Simulation summary

With r2SCAN + transition-state theory with a kT/h prefactor, we obtain for a Ga dangling bond (backed by two As and one O) near the interface of Al2O3 on Ga-terminated GaAs(001) (0.8 Å into the GaAs from interface 1, the upper cation-terminated (001) face of GaAs against Al2O3, total charge +1, reaction: Ga-H → bare Ga + H in a nearby bond) (remark: one path at one site in one model; the bonds that change differ from those named; the products have a lower arrangement; not checked against measurements) a log10 of the backward rate constant in s⁻¹, including ZPE correction, at 125 °C of 10.8 and a log10 of the backward rate constant in s⁻¹, including ZPE correction, at 400 °C of 11.9.
With B3LYP-D4/C-PCM with no outer waters, we obtain for [AsO2(HO2)(OH)]- in aqueous media (tetrahedral, singlet, ligand bound by 1 O, protonated at O; ligand, in any protonation state: peroxide) a highest harmonic frequency of 3741 cm^-1.
Calculations on a single gas-phase pair of neutral Pd and Lu atoms (lowest-lying state found, classical elastic scattering, repulsive part of the interaction, vs. relative kinetic energy) with scalar-relativistic CCSD(T) (remark: not checked against measurements) yield a momentum-transport cross section for collisions at 100 eV of 4.79 Å² and a momentum-transport cross section for collisions at 300 eV of 3.20 Å².
Calculations on gaseous Ge(SiH3) (name: (silyl)germanium) with ωB97M-V without VV10//ωB97X-D3(BJ) yield an electric dipole moment of 0.60 D.
With PBE0-D3(BJ), we obtain for gaseous MgFCl a central-atom-to-ligand Mg-F distance of 1.746 Å, a central-atom-to-ligand Mg-Cl distance of 2.169 Å, a partial charge on the central Mg from IAO population analysis of 1.70 e and a q_Bader(Mg), central atom of 1.74 e.
With r²SCAN, we obtain for HfO2:Al (Pca2₁, Al on 12.5% of cation sites, 3.12% of O sites vacant for charge balance), dopants filling adjacent (010) cation planes in turn (relaxed lattice, Hf28Al4O62 simulation cell) an ε_r^S (static, mean) of 22.7, a low-frequency dielectric constant along [100], the long axis, at constant strain of 21.3, a static dielectric constant along b at fixed strain of 21.2 and a static dielectric constant along the polar c axis at fixed strain of 25.4.
With r2SCAN+rVV10, we obtain for tetrakis(dimethylamido)hafnium adsorbed on a full inhibitor layer of hexafluoroacetylacetone (enol) (bound by Hhfac → C5HO2F6* + ½ H2; 2.0 per nm²) on clean tungsten (110) surface (A = 1.48 nm² per cell) a shortest distance from the molecule's H to the surface's W of 2.30 Å, a height of the precursor's Hf relative to the undisturbed layer's topmost non-H atom of 1.7 Å and a Bader charge of the adsorbate of 0.27 e.
With r2SCAN+rVV10, we obtain for a substrate-free ZrO2 film with a thickness of 8 cation layers, cut parallel to the (101) plane of the polar Pca21 crystal (polar axis c, each side gains 1 HCl for every 37 Å² cell, face names follow the film's polarization when cut) (remark: not checked against measurements; the film left that phase as it relaxed, and what it became depends on the search) a percentage change from bulk in the separation of cation layers 1 and 2 (labelled from the positively polarised face) of -19.3 %, a percentage change from bulk in the separation of cation layers 2 and 3 (labelled from the positively polarised face) of 16.0 %, a percentage change from bulk in the separation of cation layers 3 and 4 (labelled from the positively polarised face) of -14.2 %, a percentage change from bulk in the separation of cation layers 4 and 5 (labelled from the positively polarised face) of 12.8 %, a percentage change from bulk in the separation of cation layers 5 and 6 (labelled from the positively polarised face) of -12.7 % and a percentage change from bulk in the separation of cation layers 6 and 7 (labelled from the positively polarised face) of 13.5 %.
Calculations on an extra Ga atom in hydrogenated amorphous silicon carbonitride (SiCN:H) with 21% H (charge +2, mean over cells' lowest sites) with r²SCAN (remark: this method missed its lab check; the glass is a bond-switching model; the guest binds to a flaw of the glass in some cells) yield a distance from Ga to its nearest neighbor of 1.71 Å.
With r2SCAN+rVV10, we obtain for the reaction HCl(g) → Cl(surface) + 1/2 H2(g) on Ge(100)-p(2×2) + 1.6 Cl/nm², adsorbed on the bare buckled-dimer surface (surface area of 1.28 nm² per cell) (remark: this method missed its lab check on metals) a ΔE_r averaged over coverage from 0 to this value of -1.31 eV.
Calculations on H2O on β-Si3N4(0001) with surface coverages of 6.0 OH/nm² and 6.0 NH/nm² (molecularly adsorbed at 0.67 per nm²) with RPA@PBEsol//r2SCAN+rVV10 (remark: not checked against measurements; the surface is metastable, as it has a lower form) yield a binding energy to the surface (negative if bound) of -0.48 eV.
With ωB97X-D3(BJ), we obtain for gaseous GaCl3(py) (name: trichloro(pyridine)gallium) a Hirshfeld charge on Ga of 0.40 e, a Hirshfeld net atomic charge on each chlorine of -0.26 e and a Hirshfeld charge on the pyridine ligand of 0.35 e.
With GGA-PBEsol, we obtain for polar orthorhombic (Pca21) Hf0.5Zr0.5O2 with Ga on 6.25% of the cation sites and compensating vacancies on 1.56% of the O sites ((001) film, -1% biaxial strain, Hf15Zr15Ga2O63 SQS cell, single domain, axis 1 = long axis, axis 3 ∥ P (fluorite reference)) (remark: not checked against measurements) an effective piezoelectric coefficient d33,f of a clamped film along the film normal of -1.94 pm/V.
Calculations on one Pd atom on free-standing monolayer h-BN with a single B vacancy whose 3 rim atoms are replaced by O (at the top of the penetration barrier) with r2SCAN+rVV10 yield a d_⊥ from the sheet mid-plane of 1.99 Å, a net atomic charge of Pd from Bader analysis of 0.08 e, a Hirshfeld magnetic moment of Pd of 0.00 μ_B, a net spin moment of 0 μ_B, a d_min(Pd–B) of 1.94 Å and a d_min(Pd–O) of 1.95 Å.
With r2SCAN+rVV10, we obtain for SO2 on clean anatase TiO2(101) (molecularly adsorbed at 0.86 per nm²) (remark: not checked against measurements) a binding energy to the surface (negative if bound) of -1.02 eV.
With transition-state theory with Eckart tunneling on PBE0-D3(BJ)//ωB97X-D3(BJ), we obtain for the gas-phase ligand-exchange reaction Nb(CH3O)5 + Si2H6 → NbH(CH3O)4 + CH3OSiH2SiH3 (remark: not checked against measurements) a log10(k_∞/cm³ molecule⁻¹ s⁻¹) at 100 °C of -19.5, a log10(k_∞/cm³ molecule⁻¹ s⁻¹) at 200 °C of -18.7, a log10(k_∞/cm³ molecule⁻¹ s⁻¹) at 300 °C of -18.2 and a log10(k_∞/cm³ molecule⁻¹ s⁻¹) at 400 °C of -17.8.
Calculations on the reaction Ru(Me-amd)2(CO)* → Ru(Me-amd)(CO)* + Me-amd* on Ru(0001) (Me-amd: N,N'-dimethylacetamidinate) with optB88-vdW//rev-vdW-DF2 (remark: this method puts whole depositions too far uphill) yield a reaction energy E_rxn, non-interacting separate adsorbates of -0.38 eV.
Calculations on the pre-reactive complex in the gas-phase reaction of HfI4 with SiCl(OSiH3)3 to give HfClI3 and SiI(OSiH3)3 (singlet; second reactant: a molecular model of a chloride; surface modeled: silica) with ωB97X-D3(BJ) yield a distance between the Si and I atoms that become bonded in the reaction of 3.83 Å and a silicon-iodine bond order from Mayer analysis for the bond that the reaction forms of 0.00.
Calculations on an O atom (bonded to 3 Zn; 3.21 Å from the defect) at an O vacancy holding one H (charge +1; as H on metal; the missing O was bonded to 2 Ga and 2 Zn; nearest metals Ga at 1.9 Å, Zn at 2.1 Å, Zn at 2.5 Å, Ga at 3.0 Å and Zn at 3.1 Å) in In-Ga-Zn oxide (amorphous, 1:3:6 metal atomic ratio) with r²SCAN (remark: not checked against measurements; a learned potential made the glass; without the cell's charged background, about 0.2 eV higher per unit of positive charge; with the core hole its sign may differ) yield an initial-state O 1s binding energy relative to the average for oxygen in the defect-free film of -0.63 eV and an initial-state ΔBE(O 1s) vs. the same atom without the defect of 0.06 eV.
With binary-encounter-Bethe (BEB) theory on Hartree-Fock orbitals with an ωB97M-V threshold, we obtain for gaseous Et2S2 (name: diethyl disulfide) a maximum total electron-impact ionization cross section of 18.2 Å².
Calculations on H interstitial in 3:1:1 (In:Ga:Zn) amorphous In-Ga-Zn oxide (averaged over sites) with HSE06 + transition-state theory with r2SCAN prefactors (remark: a learned potential made the glass; not checked against measurements) yield a log10 of the proton hop rate (s⁻¹) to another O, lowest-barrier hop, charge state +1, 100 °C of 5.7, a log10 of the proton hop rate (s⁻¹) to another O, lowest-barrier hop, charge state +1, 250 °C of 7.8 and a log10 of the proton hop rate (s⁻¹) to another O, lowest-barrier hop, charge state +1, 400 °C of 8.9.
Calculations on a gain peak (mostly the bend of CH bonded to two C and Hf; the lower in wavenumber of 2 such) in the infrared difference spectrum (after less before, reacting groups only, field normal to the surface, 20 cm-1 line width) of the step Si-H* + HfCp(NMe2)3 → Si-Hf(C5H5)(NMe2)2* + HNMe2 on dimerized Si(100) slab (2×1 reconstruction, one terminal H per dimer atom) (in-plane cell area of 1.2 nm²) with r2SCAN+rVV10 (remark: not checked against measurements; this method's intensities are noisy on Si and Ge, and weak ones by twofold or more; the product may have lower forms) yield an increase in infrared intensity per cell (equivalent single line of the same height) of 8.1 km/mol.
Calculations on the third intermediate in the aqueous cleavage of the Ge-O bond of GeCl2(OH)-OGeH3 (a cluster model of GeO2) by OH⁻ (3 further explicit waters, etchant at 1 mol/L, associative path; at this point: adduct) with B3LYP-D4/C-PCM yield a Ge–O_LG distance (LG: leaving group) of 2.060 Å.
Calculations on the reaction Si-N + H2 → Si-H + H-N of one molecule with one Si-N bond in a-Si2N2O (single representative site, d(Si–N) = 1.73 Å, attacked Si coordination: 1 O + 3 N, leaving N coordination: 3 Si, ∠Si–N–Si = 86° and 119° to the breaking bond) with r2SCAN+rVV10 (remark: a learned potential made the glass) yield a zero-point shift in the energy of the molecular precursor state at the bond (free gas and empty glass as reference) of 0.18 eV.
With rev-vdW-DF2, we obtain for O3 on O/Ir(111) at an O precoverage of 9.7 atoms/nm² (in-plane cell area 1.03 nm²) (remark: the layer rearranges into a higher form than its reference, and a lower one may exist; it may split as it lands; the search may have missed a lower arrangement of the layer) a Bader charge on the adsorbate (net) of -0.71 e, a Δφ on adsorption of 0.31 eV and a highest harmonic vibrational frequency of the adsorbate of 778 cm^-1.
Calculations on the reaction HF* → F* + H* on Mo/N-terminated β-Mo2N(001) with harmonic transition-state theory on r2SCAN+rVV10//rev-vdW-DF2 (remark: the same calculation in rev-vdW-DF2 missed its lab check on barriers) yield a log10 of the forward rate constant in s⁻¹ at 200 °C of 13.0, a log10 of the forward rate constant in s⁻¹ at 300 °C of 13.1, a log10 of the forward rate constant in s⁻¹ at 400 °C of 13.0, a base-10 logarithm of the per-site reverse rate constant in s⁻¹ at 300 °C and unit coverages of -0.4 and a base-10 logarithm of the reactive sticking coefficient at 300 °C of 0.0.
With rev-vdW-DF2, we obtain for Co(0001) with adsorbed COS and no other surface species or termination layer (molecularly adsorbed at 1.19 per nm²) (remark: the same calculation in r2SCAN+rVV10 missed its lab check; at best metastable, as a reacted form is lower in r2SCAN+rVV10) a binding energy to the surface (negative if bound) of -0.46 eV.
Calculations on an O atom (bonded to 2 Ga and 1 Zn at 1.87 to 1.92 Å) in amorphous InGaZnO4 (cooled at 3 K/ps) (defect-free, quenched sample 4) with r2SCAN with semicore states (remark: such values missed their lab check; a learned potential made the glass) yield a ¹⁷O quadrupole coupling C_Q (eQV_zz/h) of 5.57 MHz.
Calculations on Nb-N cleavage by aqueous OH⁻ etchant on surface-oxidized Nb nitride (surface cluster model NbO(OH)2-NHNbO(OH)2) (1 M etchant, +3 explicit H2O, hydrolytic cleavage) with ωB97M-V/C-PCM//B3LYP-D4 (remark: this method missed its lab check; includes the metal's uptake of water; the metal may hold too few waters; forms with a further bridge, which can be much lower, were left out) yield a ΔG of the reactant complex vs. separated reactants (25 °C) of -152.5 kJ/mol, a ΔG_TS relative to the free reactants for Nb–N bond scission at 25 °C of -90.6 kJ/mol and a G(product complex) − G(separated reactants) at 25 °C of -161.0 kJ/mol.
Calculations on an O vacancy in amorphous Ga2O3 (180-atom sample no. 5) with r2SCAN + transition-state theory (remark: a learned potential made the glass; not checked against measurements) yield a log10 of the effective defect diffusivity in cm²/s at 100 °C, Fermi level at the conduction band minimum, including trapping at charge 0 of -26.6, a log10 of the effective defect diffusivity in cm²/s at 200 °C, Fermi level at the conduction band minimum, including trapping at charge 0 of -21.2, a log10 of the effective defect diffusivity in cm²/s at 300 °C, Fermi level at the conduction band minimum, including trapping at charge 0 of -17.7 and a log10 of the effective defect diffusivity in cm²/s at 400 °C, Fermi level at the conduction band minimum, including trapping at charge 0 of -15.2.
Calculations on extra O atom at an interstitial site near the amorphous HfO2/amorphous InGaZnO4 interface (within amorphous InGaZnO4, 1.4 Å off interface 1, attached to 1 O in charge state q = +2, to 1 Ga and 3 Zn in charge state q = -2, electron chemical potential at the VBM of a-InGaZnO4, O2 molecules as reference) with HSE06 (remark: one site in one model; not checked against measurements) yield a formation energy of the +1 charge state of -0.29 eV.
Calculations on the electron-attachment-induced cleavage of vapor-phase HfFCl2 into neutral HfCl2 and the atomic fluorine anion with CCSD(T)//ωB97X-D3(BJ) (remark: not checked against measurements; spin-contaminated) yield a thermodynamic energy threshold E_thr at 0 K of 3.39 eV.